Σ3 (110) twist boundary in molybdenum with the host atom at the compressed site removed; r²SCAN (CP2K, on a learned potential's structure); RA 1.068 fΩ m²
Ir Σ19(331) grain boundary; LDA (CP2K, unrelaxed, minimal basis); RA 0.4504 fΩ m²
oxygen on a monolayer of Mo on W(110) at +3% strain; PET-MAD (a learned potential); adsorption energy of atomic oxygen at 1/4 monolayer coverage -4.94 eV; oxygen adsorption energy for the coverage step from 1/4 to 1/2 ML -4.87 eV; adsorption energy of oxygen on increasing the coverage from 1/2 to 1 ML -4.29 eV; perpendicular O–substrate stretch at θ = 1/4 ML 443 cm^-1
O hopping along Ge(for Si³⁺)-CH2(for O)-Ge(for Si⁴⁺) at a Si(001)/SiO2 interface, model A (across 1: Si-O-Si 118°); HSE06 (VASP, on a learned potential's structure); formation energy E_f relative to the atom in bulk crystalline Si 1.68 eV; diffusion barrier 2.09 eV
S-doped Ru (11-23) GB (second structure, tight-site substitution); PET-MAD (a learned potential); grain boundary segregation energy per defect -2.14 eV; GB excess volume 0.621 Å
the insertion of SnI2 into H3Sn-OH; CCSD(T) (PySCF, jul-cc-pV(D+d)Z); dissociation energy of the complex back to reactants 85.39 kJ mol⁻¹; insertion activation energy ΔE‡ 18.01 kJ mol⁻¹; ΔEr -40.94 kJ mol⁻¹
a Σ13(510) grain boundary in Cu with S in hole 1 and O in hole 3 and its roomy atom taken out and its tight atom taken out; PET-MAD (a learned potential); grain boundary segregation energy per defect -0.943 eV; GB excess volume 1.28 Å
O-covered Sc(0001) under a strain of +0.7%; the mean of r²SCAN and BEEF-vdW; adsorption energy of atomic oxygen at 1/4 monolayer coverage -6.53 eV; oxygen adsorption energy for the coverage step from 1/4 to 1/2 ML -6.48 eV; adsorption energy of oxygen on increasing the coverage from 1/2 to 1 ML -6.43 eV; change in work function at a coverage of 1/4 monolayer 0.05 eV; perpendicular O–substrate stretch at θ = 1/4 ML 282 cm^-1; energy of interchanging the first and second layers of the O-covered surface 0.00 eV/atom
Ga for Si in plane 3 (site 2, with 4 Si as neighbours) at a contact of amorphous Ti0.50Si0.50 on Si, sample 11; r²SCAN (our DFT code, unrelaxed); segregation energy relative to the bulk -0.819 eV; ΔSBH for electrons 0.299 eV
(10-13) ruthenium grain boundary with carbon atoms occupying interstices 1 and 3; LDA (CP2K, unrelaxed, basis: double-ζ polarised); RA 0.4813 fΩ m²
oxygen on a monolayer of Re on Os(0001) at +2% strain; the mean of r²SCAN and BEEF-vdW; adsorption energy of atomic oxygen at 1/4 monolayer coverage -3.62 eV; oxygen adsorption energy for the coverage step from 1/4 to 1/2 ML -3.45 eV; adsorption energy of oxygen on increasing the coverage from 1/2 to 1 ML -3.13 eV; change in work function at a coverage of 1/4 monolayer -0.05 eV; perpendicular O–substrate stretch at θ = 1/4 ML 529 cm^-1; energy of interchanging the first and second layers of the O-covered surface 0.26 eV/atom
Σ3(112) grain boundary in tungsten with hydrogen segregated to interstitial site 1, in a 2-fold cell; PET-MAD (a learned potential); grain boundary segregation energy per defect -0.582 eV; GB excess volume 0.125 Å
S-doped Rh Σ5(310) GB (interstitial site 1); PET-MAD (a learned potential); grain boundary segregation energy per defect -1.93 eV; GB excess volume 0.728 Å
O/Ru(1 ML)/Rh(111); PET-MAD (a learned potential); adsorption energy of atomic oxygen at 1/4 monolayer coverage -3.88 eV; oxygen adsorption energy for the coverage step from 1/4 to 1/2 ML -3.46 eV; adsorption energy of oxygen on increasing the coverage from 1/2 to 1 ML -2.52 eV; perpendicular O–substrate stretch at θ = 1/4 ML 528 cm^-1
Se for Si in plane 3 (site 4, with 4 Si as neighbours) at a contact of amorphous Ti0.50Si0.50 on Si, sample 14; PET-MAD (a learned potential, unrelaxed); segregation energy relative to the bulk -0.946 eV
P for Ge in the film (site 6, with 6 Ti and 2 Si as neighbours) at a contact of amorphous Ti0.33(Si,Ge)0.67 on Si0.5Ge0.5, sample 4; r²SCAN (VASP, relaxed); segregation energy relative to the bulk -1.40 eV; ΔSBH for electrons 0.00817 eV; V_doped − V_undoped -1.53 Å^3